With rev-vdW-DF2, we obtain for a sheet of AlSe (C2/m) (3 layers) a directionally averaged hole effective mass (harmonic mean) of 1.075 m_0.
With DFT-r2SCAN, we obtain for LaYNb2O8 (P2) a directionally averaged hole effective mass (harmonic mean) of 1.952 m_0 and an alloy formation enthalpy from the P2/c parent compounds YNbO4 and LaNbO4 of 13.21 meV per atom.
Calculations on K4AgAuBi2 (C2/m) with DFT (LDA) yield a directionally averaged hole effective mass (harmonic mean) of 1.260 m_0 and an alloy formation enthalpy from the Cmcm parent compounds K2AgBi and K2AuBi of -1.545 meV per atom.
With DFT-PBEsol, we obtain for InBiTaSbO8 (Cm) a directionally averaged hole effective mass (harmonic mean) of 2.301 m_0.
Calculations on Sn2Ge2SeTe3 (Cm) with DFT (LDA) (remark: doubtful: the gap is so narrow that the bands may be inverted) yield a directionally averaged hole effective mass (harmonic mean) of 0.356 m_0.
With DFT (LDA), we obtain for Zn6P3IBr2 (P31m) (remark: doubtful: the gap is so narrow that the bands may be inverted) a directionally averaged hole effective mass (harmonic mean) of 0.240 m_0.
With mBJ, we obtain for Th2Se3S3 (Pm) a directionally averaged hole effective mass (harmonic mean) of 1.419 m_0.
With rev-vdW-DF2, we obtain for SnPBr (Cm) (remark: doubtful) a directionally averaged hole effective mass (harmonic mean) of 0.314 m_0.
With PBE+D3(BJ), we obtain for InTe (R3m) (remark: doubtful: the gap is so narrow that the bands may be inverted) a directionally averaged hole effective mass (harmonic mean) of 0.083 m_0. When InTe (tetragonal, I4/mcm) is measured, the hole mass is 0.26 m_e.
With PBE+D3, we obtain for an isolated sheet of Sb4Te5S (remark: doubtful) a directionally averaged hole effective mass (harmonic mean) of 0.638 m_0.
With TPSS, we obtain for Tl3VSeS3 (R3m) a directionally averaged hole effective mass (harmonic mean) of 0.822 m_0.
Calculations on Al4HfZrO10 (Amm2) with DFT-r2SCAN yield a directionally averaged hole effective mass (harmonic mean) of 1.140 m_0.
Calculations on Zn2CdHgSe4 (P-42m) with DFT-PBE (remark: doubtful: the gap is so narrow that the bands may be inverted) yield a directionally averaged hole effective mass (harmonic mean) of 0.076 m_0.
With DFT-PBE, we obtain for Al2InGaO6 (R3) (remark: doubtful) a directionally averaged hole effective mass (harmonic mean) of 1.732 m_0.
Calculations on a sheet of r-BN (R3m) (4 layers) with DFT (LDA) yield a directionally averaged hole effective mass (harmonic mean) of 1.092 m_0.
Calculations on ScTaO4 (I41md) with DFT-PBEsol yield a directionally averaged hole effective mass (harmonic mean) of 2.173 m_0, a Voigt–Reuss–Hill shear modulus of 92.60 GPa, an isotropic Young's modulus in the Voigt–Reuss–Hill (VRH) scheme of 243.1 GPa, a C11 of 447.0 GPa and a C12 of 25.20 GPa.